We ran HSE06 on r2SCAN geometries on an O atom (bonded to 2 Ga and 1 Zn; to 1 In, 2 Ga and 1 Zn without the defect; 2.86 Å from the defect) at an O vacancy (charge +2; the missing O was bonded to 1 In, 1 Ga and 1 Zn; nearest metals Ga at 2.4 Å, In at 2.5 Å, Zn at 2.6 Å, Ga at 2.8 Å and Zn at 3.3 Å) in amorphous InGaZnO4 of low density (5.24 g/cm³) (remark: such values missed their lab check; a learned potential made the glass) and found that its quadrupole coupling C_Q of ¹⁷O is -3.51 MHz. We ran HSE06 on r2SCAN geometries on an O atom (bonded to 1 In and 3 Zn; 3.14 Å from the defect) (the lower in coupling of 2 such) at an O vacancy (charge 0; the missing O was bonded to 1 In, 1 Ga and 2 Zn; nearest metals Ga at 1.4 Å, Zn at 1.6 Å, Zn at 1.7 Å, In at 2.7 Å and Zn at 3.3 Å) in amorphous indium gallium zinc oxide with an atomic ratio of In:Ga:Zn = 5:1:6 (remark: such values missed their lab check; a learned potential made the glass) and found that its quadrupole coupling C_Q of ¹⁷O is -2.90 MHz. When S on Si's site near the interface of Si4O5N2 on Si(001) (2.9 Å into the Si from interface 1) is calculated with DFT-r2SCAN (remark: one site in one model; shallow levels aren't counted), the stable charge with the Fermi level at the VBM of Si is 2 e and the stable charge with the Fermi level at the CBM of Si is 0.00 e. When near-interface C_O in an a-HfO2/a-InGaZnO4 stack (3.1 Å into the amorphous InGaZnO4 from interface 1) is calculated with TASK (remark: one site in one model; a metastable level in HSE06; the glass itself may hold the carrier; includes a wider rearrangement of the stack; the same calculation in HSE06 missed its lab check), the transition level above valence band of amorphous InGaZnO4 (+1/0) is 1.96 eV and the transition level above valence band of amorphous InGaZnO4 (-1/-2) is 2.11 eV. When Si–O bond cleavage in SiF3-OSi(OH)3 (a cluster model of SiO2) by OH⁻ in aqueous solution (6 further explicit waters, etchant at 1 mol/L, associative path) is calculated with LC-ωPBE-D3(BJ)/SMD//B3LYP-D4 (remark: this method missed its lab check; no saddle was found, so a constrained structure stands in for it; in ωB97M-V/SMD it lies below a neighboring minimum, so is no barrier from that side), the Gibbs energy of the sixth transition state relative to the separated reactants (Si-O breaks, 25 °C) is -47.5 kJ/mol. We ran ωB97M-V/SMD//B3LYP-D4 on the aqueous cleavage of the Sn-O bond of Sn(CH3)2(OH)-OSn(OH)2CH3 (a cluster model of a tin-oxo resist) by HF with H3O⁺ (3 further explicit waters, etchant at 1 mol/L, its parts already together, a path on which the metal first binds the new group) (remark: this method missed its lab check; includes the metal's uptake of water; the metal may hold too few waters; forms with a further bridge, which can be much lower, were left out) and found that its electronic energy of the reactant complex relative to the separated reactants is -145.9 kJ/mol, its electronic energy of the first transition state relative to the separated reactants (Sn-F forms and H transfer) is -120.2 kJ/mol, its electronic energy of the intermediate relative to the separated reactants (with the bond whole and a new group other than water on the metal) is -165.3 kJ/mol, its electronic energy of the second transition state relative to the separated reactants (Sn-O forms and Sn-O breaks) is -121.6 kJ/mol and its electronic energy of the product complex relative to the separated reactants is -141.2 kJ/mol. We ran rev-vdW-DF2 on the band of the antisymmetric Mo-C stretch of C bonded to Mo and O (mixed with the skeletal bend at C bonded to Mo and O; 2 modes per cell) at the reacting site after the step Mo(CO)6 → Mo(CO)5* + CO* on clean (110) surface of tungsten (1.1 nm² cell) (remark: not checked against measurements; the product may have lower forms) and found that its infrared intensity (per cell, field normal to the surface) is 0.7 km/mol. We ran rev-vdW-DF2 on CHCHC* → CHC* + CH* on the Mo/Si-terminated tetragonal MoSi2(110) surface (remark: not checked against measurements) and found that its reaction energy (each species adsorbed separately) is 0.25 eV. We ran DFT-PBEsol on the band of the O-H stretch of OH bonded to two Hf and Mo (one mode per cell) at the reacting site after the step O-H* + MoO2Cl2 → O-MoO2Cl* + HCl on OH-terminated monoclinic HfO2(001) (7.6 bridging OH nm⁻²) (1.1 nm² cell) (remark: such values missed their lab check in r2SCAN+rVV10; the product may have lower forms) and found that its harmonic wavenumber is 3623 cm-1. We ran DFT-HSE06 on the P-C pair (PSi–CN) in sinoite (Si2N2O) (in its lowest form at each charge) (remark: not checked against measurements) and found that its relaxation volume (charge +1, Fermi level at the valence band top) is -2.1 Å³ and its relaxation volume (charge +1, Fermi level at the conduction band bottom) is 7.2 Å³. When F on O's site next to Sr on Zr's site in monoclinic ZrO2 [P21/c] (charge 0, spin 1/2, on the O site with 3 Zr at a mean 2.09 Å, about C1 symmetry) is calculated with r2SCAN on HSE06 geometries (remark: this charge is never the stable one), the net spin on all the F atoms is 0.00 electrons, the net spin on all the O atoms is 1.01 electrons, the net spin on all the Sr atoms is 0.02 electrons and the net spin on all the Zr atoms is -0.03 electrons. When Sc on Al's site in OsAl [Pm-3m] is calculated with RPBE on r2SCAN geometries (remark: not checked against measurements), the solution energy (against bulk Sc and bulk Al) is 0.22 eV. When water attack on cluster-modeled SiO2 (Si(OSiH3)F2-OSiH3) with Si-O bond rupture in aqueous solution (1 further explicit water, in pure water, an alternative to the lowest path found, associative path) is calculated with r2SCAN-D4/SMD//B3LYP-D4 (remark: this method missed its lab check), the Gibbs energy barrier at 25 °C (largest rise from the reactants or any minimum reached first) is 64.5 kJ/mol. When a surface O atom (bonded to 2 Ga, and to Hf of the adsorbate; 0.1 Å below the adsorbate-free surface's top heavy atom; one of 2 alike) beside intact adsorbed Hf(NMe2)4 on pristine (010) facet of β-phase Ga2O3 (coverage 0.73 per nm²) is calculated with r2SCAN+rVV10 (remark: the surface is metastable, as it has a lower form; partly dissociated, with a bond stretched by over 18%; a bond of the surface opens), the shortest bond length O-Ga is 1.87 Å, the longest bond length O-Ga is 1.95 Å and the bond length O-Hf (to the adsorbate) is 2.05 Å. When the Cu-C pair (Cu_i–C_O) in low quartz (SiO2) (in its lowest form at each charge) is calculated with DFT-r2SCAN (remark: the spin is unsure; the supercell may bias an open shell's anisotropy; not checked against measurements), the slope of the formation energy with tensile biaxial strain in the (001) plane (charge +1, Fermi level at the valence band top) is -80 meV/%, the slope of the formation energy with tensile strain under uniaxial stress along [100] (charge +1, Fermi level at the valence band top, minimum over orientations) is -58 meV/% and the slope of the formation energy with tensile strain under uniaxial stress along [100] (charge +1, Fermi level at the valence band top, maximum over orientations) is -15 meV/%. When an O atom (bonded to 2 Ga and 1 Zn; 2.77 Å from the defect) at interstitial H (charge +1; as a hydroxyl; nearest metals Zn at 2.6 Å, Zn at 2.6 Å, Zn at 2.7 Å, Zn at 3.1 Å and Ga at 3.4 Å) in non-crystalline Ga-Zn oxide of metal composition Ga:Zn = 1:5 is calculated with LAK on r2SCAN geometries (remark: such values missed their lab check; a learned potential made the glass; includes a lasting rearrangement of the glass), the quadrupole coupling C_Q of ¹⁷O is 4.64 MHz.